First-principles data

crystal  space group  case  theory  bulk modulus K [GPa]
HfTiVN3  P-3m1  P-3m1 order with 33% unlike pairs  SevenNet-l3i5 (machine-learned potential)  270